Relaxed structures from a DFT study of B on Al's site at the Al core of the perfect 60° dislocation in AlAs (F-43m)

They can include metastable forms and reference structures, such as a clean host or a free molecule. Learned potentials proposed many of the starting structures, and made any amorphous part.

The defect in the dipole's cell (Al287As288B, charge -2), relaxed in r2SCAN:
576
Lattice="18.933 -19.7561 -0.9002 22.6942 19.7561 0.4501 0 0 16.0645" pbc="T T T"
As 24.941 -0.421 -0.273
As 23.046 -3.702 -0.036
Al 18.346 -2.877 -0.036
Al 25.364 -2.863 -0.037
As 20.888 -6.994 0.142
Al 23.201 -6.167 0.107
As 16.102 -3.75 0.067
As 30.328 -3.488 0.091
As 20.624 -16.875 0.225
Al 23.005 -16.041 0.214
As 23.184 -13.572 0.235
Al 25.549 -12.779 0.238
As 25.612 -10.288 0.206
Al 20.929 -9.459 0.214
Al 27.957 -9.451 0.232
As 27.967 -6.94 0.154
Al 16.268 -6.196 0.223
Al 30.305 -6.018 0.2
Al 16.02 -16.077 0.318
Al 18.551 -12.763 0.282
As 18.62 -10.3 0.274
As 16.243 -13.617 0.359
Al 14.057 -9.506 0.408
As 14.011 -7.073 0.408
Al 11.629 -3.011 0.431
Al 32.812 -2.741 0.392
As 11.125 -0.629 0.354
As 11.774 -10.333 0.543
Al 9.463 -6.378 0.64
As 40.411 -0.434 0.619
As 7.143 -7.059 0.75
Al 35.667 0.44 0.709
As 9.454 -3.992 0.764
As 33.165 -0.321 0.752
Al 5.16 -2.839 0.898
As 36.381 2.837 0.871
Al 34.469 7.001 0.948
As 5.736 -0.423 1.09
Al 8.177 0.34 1.088
Al 1.165 0.447 1.063
As 8.846 2.758 1.133
Al 32.173 3.83 1.073
As 32.175 6.257 1.079
Al 29.847 10.28 1.134
As 29.985 2.891 1.167
Al 11.358 3.46 1.24
As 11.329 6.007 1.219
Al 27.591 7.091 1.2
As 13.674 9.448 1.221
As 27.54 9.516 1.22
As 25.342 6.174 1.304
Al 13.665 6.93 1.283
As 20.685 9.443 1.325
Al 16.02 10.279 1.292
Al 22.993 10.287 1.305
As 23.047 12.748 1.335
As 16.084 12.765 1.288
Al 18.442 13.575 1.343
Al 25.349 13.617 1.299
As 16.263 2.839 1.412
Al 18.578 3.679 1.441
Al 25.515 3.717 1.366
As 18.42 6.147 1.356
Al 20.733 6.978 1.353
As 18.633 16.04 1.404
As 25.531 16.071 1.38
Al 21.004 16.882 1.42
As 14.429 -0.526 1.519
As 23.255 2.853 1.45
Al 16.679 0.387 1.613
As 21.407 -0.437 1.692
As 28.652 -0.32 1.702
Al 23.689 0.412 1.676
Al 21.822 -2.878 1.945
As 19.536 -3.715 1.993
As 26.641 -3.65 2.007
Al 28.986 -2.751 2.04
Al 31.003 0.7 2.012
As 24.41 -6.976 2.129
Al 19.707 -6.174 2.143
Al 26.742 -6.128 2.141
Al 14.926 -2.915 2.055
Al 19.499 -16.043 2.238
Al 22.031 -12.745 2.243
As 22.1 -10.275 2.223
Al 24.433 -9.454 2.205
As 17.423 -7.025 2.23
As 31.484 -6.901 2.242
As 17.162 -16.913 2.286
As 19.699 -13.58 2.277
As 29.123 -10.329 2.258
Al 17.468 -9.482 2.286
Al 15.12 -12.795 2.382
As 15.181 -10.34 2.402
Al 12.866 -6.267 2.431
Al 33.859 -6.116 2.383
As 12.747 -3.846 2.42
As 33.999 -3.636 2.404
Al 36.424 -2.863 2.511
Al 10.629 -9.54 2.567
As 10.607 -7.133 2.623
As 36.898 -0.427 2.634
Al 39.299 0.416 2.625
Al 6.052 -6.21 2.777
Al 8.448 -3.101 2.809
As 6.133 -3.774 2.883
Al 35.319 3.661 2.94
As 35.515 6.121 2.947
As 9.015 -0.727 3.112
As 2.274 -0.405 3.054
Al 4.657 0.444 3.091
As 5.222 2.874 3.117
Al 7.663 3.628 3.138
Al 28.847 3.877 3.13
Al 31.026 7.095 3.081
As 30.996 9.512 3.121
As 32.995 2.873 3.189
As 7.779 6.12 3.151
As 28.738 6.305 3.171
Al 10.157 6.902 3.209
Al 12.511 10.332 3.211
Al 26.411 10.329 3.239
As 12.668 2.73 3.279
As 14.889 6.126 3.312
Al 24.192 7.001 3.312
As 17.196 9.443 3.307
As 24.131 9.457 3.305
Al 19.528 10.269 3.331
As 19.593 12.736 3.345
As 26.439 12.768 3.291
Al 21.922 13.579 3.349
Al 13.14 0.265 3.427
As 26.665 2.873 3.356
Al 15.001 3.639 3.383
Al 22.08 3.695 3.441
As 21.903 6.155 3.363
Al 17.223 6.965 3.351
As 22.124 16.039 3.412
Al 24.458 16.919 3.4
As 19.791 2.857 3.469
Al 27.234 0.454 3.598
As 17.91 -0.439 3.665
As 24.943 -0.415 3.692
Al 20.189 0.409 3.66
B 32.023 1.048 3.841
As 23.052 -3.696 3.981
Al 18.348 -2.872 3.979
Al 25.368 -2.849 3.974
Al 23.206 -6.16 4.123
As 16.104 -3.743 4.083
As 30.373 -3.443 4.106
As 20.636 -16.873 4.232
Al 23.013 -16.038 4.226
As 23.191 -13.568 4.248
As 25.619 -10.278 4.221
Al 20.935 -9.452 4.229
Al 27.964 -9.435 4.248
As 20.894 -6.988 4.158
As 27.982 -6.918 4.171
Al 16.274 -6.188 4.237
Al 30.324 -5.986 4.222
Al 16.083 -16.064 4.311
Al 18.566 -12.753 4.292
Al 25.554 -12.772 4.253
As 18.628 -10.292 4.288
As 16.263 -13.607 4.369
Al 14.068 -9.486 4.422
As 14.017 -7.056 4.423
Al 11.629 -3.007 4.447
Al 32.877 -2.68 4.392
As 11.125 -0.626 4.372
As 11.784 -10.292 4.558
As 40.448 -0.437 4.601
Al 9.463 -6.372 4.656
As 33.396 -0.251 4.736
Al 35.831 0.427 4.67
As 7.141 -7.05 4.764
As 9.454 -3.987 4.78
Al 5.159 -2.838 4.914
As 36.48 2.829 4.868
Al 34.468 7.049 4.965
As 5.73 -0.421 5.104
Al 8.174 0.341 5.104
Al 1.188 0.446 5.063
As 8.846 2.759 5.149
Al 32.082 4.022 5.119
As 32.149 6.42 5.107
Al 29.843 10.291 5.147
As 11.331 6.009 5.235
Al 27.587 7.093 5.197
As 13.677 9.45 5.238
As 27.539 9.521 5.227
As 29.779 3.384 5.275
Al 11.359 3.461 5.257
As 25.341 6.176 5.313
Al 13.667 6.932 5.3
As 20.687 9.446 5.34
Al 16.024 10.28 5.306
Al 22.996 10.289 5.32
As 16.09 12.766 5.294
Al 25.35 13.618 5.315
Al 30.485 1.106 5.402
As 16.264 2.842 5.428
Al 25.513 3.722 5.358
As 18.422 6.15 5.37
Al 20.735 6.98 5.367
As 23.047 12.751 5.35
Al 18.449 13.571 5.353
As 18.647 16.033 5.404
As 25.529 16.073 5.396
Al 21.018 16.881 5.427
As 14.429 -0.522 5.535
As 23.253 2.859 5.455
Al 18.579 3.682 5.455
Al 16.679 0.39 5.63
As 21.412 -0.431 5.696
As 28.46 -0.273 5.654
Al 23.696 0.42 5.658
As 19.539 -3.707 6.009
As 26.67 -3.615 6.022
Al 21.825 -2.871 5.959
Al 29.021 -2.686 6.033
As 24.424 -6.96 6.144
Al 14.928 -2.91 6.071
As 22.109 -10.266 6.237
Al 24.442 -9.441 6.22
As 17.433 -7.009 6.245
Al 19.716 -6.164 6.159
Al 26.756 -6.101 6.157
As 17.198 -16.906 6.295
Al 19.525 -16.036 6.252
As 19.712 -13.573 6.289
Al 22.042 -12.737 6.258
As 29.127 -10.322 6.273
Al 17.488 -9.462 6.302
As 31.494 -6.889 6.258
Al 15.169 -12.75 6.392
As 15.203 -10.305 6.415
Al 12.87 -6.258 6.448
Al 33.872 -6.111 6.388
As 12.748 -3.838 6.438
As 34.041 -3.627 6.4
Al 36.471 -2.867 6.522
Al 10.631 -9.521 6.586
As 10.61 -7.117 6.642
As 37.033 -0.45 6.606
Al 39.385 0.416 6.622
Al 6.052 -6.208 6.797
Al 8.447 -3.1 6.827
As 6.131 -3.772 6.901
Al 35.453 3.765 6.881
As 35.574 6.201 6.945
Al 32.581 0.647 6.954
As 33.17 3.048 7.036
As 9.012 -0.725 7.13
As 2.271 -0.402 7.074
Al 4.655 0.444 7.109
As 5.223 2.876 7.133
Al 30.999 7.163 7.122
Al 7.663 3.63 7.154
As 7.781 6.123 7.167
Al 10.159 6.906 7.225
As 30.989 9.568 7.154
Al 12.515 10.34 7.227
As 12.669 2.732 7.296
Al 28.697 4.059 7.281
As 14.892 6.126 7.328
As 28.687 6.452 7.253
Al 24.193 7.004 7.328
As 17.199 9.444 7.322
As 24.132 9.46 7.322
Al 19.531 10.271 7.349
Al 26.414 10.327 7.258
As 26.439 12.767 7.309
Al 13.14 0.266 7.445
As 26.595 2.911 7.404
Al 15.003 3.64 7.4
As 21.905 6.157 7.379
Al 17.226 6.965 7.367
As 19.593 12.739 7.363
Al 21.922 13.582 7.368
As 22.121 16.044 7.432
Al 24.458 16.921 7.418
As 19.791 2.858 7.483
Al 22.079 3.697 7.453
Al 27.155 0.493 7.608
As 17.914 -0.437 7.68
As 24.894 -0.41 7.702
Al 20.195 0.411 7.671
As 23.054 -3.693 7.994
Al 18.349 -2.87 7.994
Al 25.37 -2.84 7.983
Al 23.21 -6.156 8.137
As 16.105 -3.741 8.099
As 30.402 -3.411 8.12
Al 23.017 -16.036 8.245
As 25.623 -10.274 8.237
Al 20.943 -9.448 8.244
As 20.898 -6.984 8.173
As 27.99 -6.909 8.185
Al 30.332 -5.969 8.235
As 20.643 -16.87 8.254
Al 16.115 -16.056 8.321
As 23.194 -13.564 8.265
Al 25.557 -12.768 8.269
Al 18.583 -12.747 8.308
As 18.637 -10.286 8.304
Al 27.969 -9.43 8.263
Al 16.275 -6.185 8.254
As 16.284 -13.597 8.381
Al 14.069 -9.484 8.437
As 14.017 -7.054 8.439
Al 32.959 -2.763 8.436
As 11.123 -0.621 8.39
Al 11.63 -3.003 8.465
As 11.783 -10.292 8.571
As 40.454 -0.431 8.643
Al 9.464 -6.367 8.676
As 33.788 -0.44 8.748
Al 36.076 0.407 8.67
As 7.14 -7.035 8.793
As 9.455 -3.982 8.799
As 36.516 2.849 8.848
Al 5.156 -2.84 8.935
Al 32.141 3.986 9.041
Al 34.477 7.049 8.968
As 5.723 -0.421 9.126
Al 8.169 0.341 9.123
Al 1.192 0.449 9.091
Al 30.488 0.845 9.098
As 32.158 6.388 9.088
As 8.842 2.759 9.167
As 29.878 3.2 9.167
Al 29.837 10.31 9.186
Al 11.357 3.461 9.273
As 11.33 6.009 9.251
As 25.325 6.194 9.347
Al 13.667 6.932 9.315
Al 27.555 7.151 9.28
As 13.677 9.451 9.253
As 27.525 9.565 9.281
Al 16.024 10.281 9.319
Al 22.998 10.289 9.341
As 16.088 12.768 9.31
Al 25.351 13.615 9.337
As 16.268 2.841 9.446
Al 25.463 3.739 9.399
As 18.425 6.149 9.388
Al 20.739 6.98 9.387
As 20.689 9.446 9.359
As 23.046 12.752 9.37
Al 18.447 13.571 9.375
As 18.65 16.034 9.435
As 25.526 16.072 9.417
As 23.221 2.857 9.487
Al 18.585 3.681 9.474
Al 21.02 16.888 9.451
As 14.433 -0.523 9.553
As 28.391 -0.317 9.635
Al 16.685 0.389 9.648
As 21.401 -0.435 9.718
Al 23.679 0.42 9.684
As 19.538 -3.709 10.024
As 26.652 -3.637 10.032
Al 21.823 -2.874 9.972
Al 28.995 -2.713 10.034
Al 14.928 -2.912 10.088
Al 24.44 -9.447 10.236
As 24.417 -6.969 10.159
Al 19.715 -6.165 10.174
Al 26.748 -6.117 10.171
As 17.201 -16.902 10.32
Al 19.526 -16.035 10.275
As 19.715 -13.573 10.31
Al 22.043 -12.738 10.276
As 22.108 -10.269 10.255
As 29.123 -10.327 10.287
Al 17.489 -9.462 10.317
As 17.432 -7.01 10.261
As 31.487 -6.897 10.273
Al 15.175 -12.749 10.401
As 15.204 -10.305 10.429
Al 33.871 -6.15 10.426
Al 12.867 -6.263 10.464
As 12.748 -3.842 10.453
As 34.043 -3.684 10.469
Al 10.629 -9.533 10.601
Al 36.464 -2.868 10.55
Al 32.588 0.673 10.58
As 10.607 -7.127 10.658
As 37.063 -0.453 10.705
Al 39.404 0.417 10.685
Al 6.051 -6.207 10.827
Al 8.446 -3.102 10.846
As 6.131 -3.772 10.922
Al 35.473 3.763 10.869
As 35.58 6.199 10.948
As 33.19 3.039 10.988
As 9.012 -0.728 11.147
As 2.258 -0.397 11.108
Al 4.647 0.446 11.132
Al 31.019 7.114 11.121
As 5.217 2.877 11.156
Al 7.659 3.629 11.172
Al 28.775 3.918 11.19
As 7.777 6.122 11.184
As 28.725 6.336 11.24
Al 10.156 6.903 11.241
As 30.994 9.526 11.167
Al 12.511 10.333 11.241
As 12.668 2.729 11.311
As 14.891 6.124 11.343
As 17.196 9.445 11.339
As 24.128 9.461 11.349
Al 26.407 10.337 11.309
As 26.436 12.775 11.341
As 26.611 2.908 11.405
Al 15.002 3.637 11.415
As 21.901 6.155 11.406
Al 17.225 6.966 11.382
Al 24.187 7.004 11.365
Al 19.527 10.272 11.367
As 19.589 12.741 11.386
Al 21.918 13.586 11.387
Al 24.452 16.925 11.438
Al 13.14 0.263 11.46
As 19.79 2.855 11.511
Al 22.077 3.695 11.492
As 22.116 16.049 11.457
Al 27.15 0.503 11.608
As 17.919 -0.439 11.702
As 24.899 -0.421 11.723
Al 20.202 0.409 11.7
As 23.047 -3.7 12.009
Al 18.349 -2.873 12.011
Al 25.362 -2.857 11.997
As 16.104 -3.745 12.115
As 30.359 -3.436 12.132
As 20.892 -6.989 12.19
As 27.978 -6.926 12.201
Al 23.204 -6.164 12.152
As 20.624 -16.87 12.286
Al 16.091 -16.064 12.337
Al 23.005 -16.039 12.269
As 23.187 -13.569 12.286
Al 18.573 -12.753 12.324
Al 25.551 -12.775 12.287
As 18.63 -10.291 12.32
As 25.617 -10.282 12.254
Al 20.937 -9.453 12.261
Al 27.963 -9.442 12.279
Al 16.272 -6.19 12.27
Al 30.316 -5.989 12.25
As 16.272 -13.604 12.397
Al 32.888 -2.762 12.447
As 11.124 -0.628 12.405
Al 14.065 -9.494 12.452
As 14.014 -7.063 12.455
Al 11.628 -3.01 12.481
As 11.779 -10.311 12.585
As 33.501 -0.354 12.613
Al 9.463 -6.38 12.694
As 40.43 -0.43 12.713
Al 35.894 0.422 12.669
As 7.143 -7.065 12.809
As 9.454 -3.993 12.814
As 36.484 2.842 12.861
Al 5.156 -2.835 12.952
Al 32.18 3.916 13.04
Al 34.476 7.028 12.978
As 5.727 -0.419 13.142
Al 8.17 0.341 13.138
Al 1.175 0.449 13.132
As 32.166 6.327 13.097
As 8.843 2.758 13.182
As 29.902 3.161 13.17
Al 29.849 10.272 13.202
Al 11.357 3.459 13.288
As 11.329 6.006 13.266
Al 13.666 6.928 13.33
Al 27.602 7.064 13.283
As 13.676 9.445 13.267
As 27.545 9.497 13.289
Al 16.024 10.271 13.343
As 16.09 12.753 13.345
Al 25.514 3.721 13.439
As 18.418 6.148 13.405
As 25.344 6.174 13.366
Al 20.73 6.98 13.406
As 20.682 9.445 13.376
Al 22.989 10.291 13.359
As 23.042 12.753 13.387
Al 18.444 13.574 13.399
Al 25.344 13.626 13.357
As 25.525 16.079 13.434
As 16.262 2.838 13.462
As 23.259 2.852 13.511
Al 18.576 3.68 13.493
As 18.635 16.041 13.47
Al 21.008 16.888 13.478
As 14.429 -0.528 13.568
As 21.429 -0.432 13.746
As 28.273 -0.389 13.7
Al 16.68 0.385 13.664
Al 23.719 0.416 13.726
Al 30.248 0.916 13.933
As 19.538 -3.71 14.041
Al 21.824 -2.876 13.992
As 26.631 -3.664 14.05
Al 14.925 -2.918 14.105
Al 28.98 -2.774 14.079
As 24.404 -6.982 14.176
Al 19.713 -6.168 14.191
Al 26.735 -6.139 14.187
Al 19.484 -16.044 14.301
As 19.693 -13.582 14.331
Al 22.027 -12.748 14.295
As 22.097 -10.278 14.272
As 29.122 -10.332 14.304
Al 17.482 -9.467 14.334
Al 24.43 -9.459 14.254
As 17.429 -7.014 14.278
As 31.482 -6.907 14.286
As 17.136 -16.907 14.358
Al 15.164 -12.757 14.42
As 15.197 -10.313 14.447
Al 33.857 -6.131 14.438
Al 12.865 -6.273 14.481
As 12.746 -3.851 14.469
As 33.999 -3.652 14.483
Al 10.63 -9.552 14.62
Al 36.417 -2.856 14.574
As 10.606 -7.144 14.675
Al 39.271 0.421 14.712
Al 32.611 0.635 14.686
Al 6.051 -6.212 14.831
As 36.846 -0.413 14.752
As 6.133 -3.776 14.932
Al 8.447 -3.103 14.858
Al 35.462 3.756 14.895
As 33.19 3.01 15.031
As 35.571 6.191 14.97
As 2.272 -0.403 15.125
Al 4.655 0.445 15.149
As 9.014 -0.729 15.16
As 5.22 2.875 15.171
Al 7.661 3.627 15.188
As 7.777 6.119 15.201
Al 31.046 7.058 15.151
As 31.004 9.48 15.185
As 12.666 2.728 15.327
Al 28.878 3.847 15.283
As 28.756 6.274 15.275
Al 10.156 6.899 15.257
Al 12.51 10.326 15.255
Al 26.411 10.324 15.296
As 26.439 12.764 15.343
As 26.679 2.878 15.442
Al 14.999 3.637 15.432
As 14.887 6.123 15.36
As 21.902 6.152 15.415
Al 17.222 6.962 15.402
Al 24.189 7 15.371
As 17.195 9.439 15.361
As 24.129 9.457 15.356
Al 19.525 10.269 15.384
As 19.59 12.736 15.402
Al 21.918 13.582 15.404
Al 13.139 0.263 15.476
As 19.791 2.854 15.521
Al 22.08 3.692 15.5
As 22.119 16.041 15.472
Al 24.453 16.923 15.456
As 17.915 -0.442 15.715
Al 20.196 0.407 15.712
Al 27.223 0.462 15.773
